DFT results

Calculations on Sr<sub>2</sub>Ti<sub>6</sub>O<sub>13</sub> (C2/m) with r2SCAN+U yield a maximum on-site magnetic moment of 0.47 μB, a saturation magnetisation μ_0M_s of 0.00 T and an energy change from FM to the most stable non-FM ordering of -59 meV per magnetic atom. With r²SCAN, we obtain for KCdGeAs2(110) surface (P-1) a surface formation energy of 0.32 J/m². With r2SCAN+rVV10, we obtain for CaF2-type UN<sub>2</sub> a theoretical density of 12.20 g cm⁻³, an energy relative to competing phases of -58 meV atom⁻¹ and an E<sub>coh</sub> of 6.82 eV/atom. Experiment gives UN2 (Fm-3m) a density of 11.73 g/cm³ (cubic, theoretical (full) density). Calculations on Cu<sub>4</sub>Hg<sub>8</sub>Ga<sub>3</sub>TaS<sub>16</sub> (I-4) with HSE yield a calculated band-gap energy of 0.00 eV. Calculations on the (101) surface of La3Ir2Cu (Pnma) with r²SCAN yield an electron work function of 2.59 eV. Calculations on Gd<sub>3</sub>Tl<sub>5</sub> (Cmcm) with r²SCAN yield a γ (most stable face and termination) of 0.71 J/m². Calculations on Cu<sub>16</sub>Zn<sub>8</sub>Sn<sub>7</sub>CS<sub>32</sub> (Cm) with r2SCANh yield a cell volume per atom of 19.3 Å³/atom. Calculations on a (102) slab of Cs<sub>2</sub>RuO<sub>4</sub> (Pnma) with r2SCAN+rVV10 yield a surface formation energy of 0.32 J/m².